| Compound | System | Functional | Remark | Mean ICOHP prior to modification of the retained back-bonds to Ge and Si neighbours, for surface Si later bound to 1 newly introduced Br [eV] | ICOHP_avg of unbroken back bonds to Ge and Si (modified surface, surface Si bonded to 1 added Br) [eV] |
|---|---|---|---|---|---|
| initially bare Si0.5Ge0.5(100), with buckled dimers (p(2×2)), after adsorbing 13.1 Br per nm² | simulation cell with a 1.23 nm² cross-section parallel to the surface | r2SCAN+rVV10 | a rebuilt layer, which a real surface needn't reach; from a provisional projection; one random arrangement of the alloy | -5.34 | -5.41 |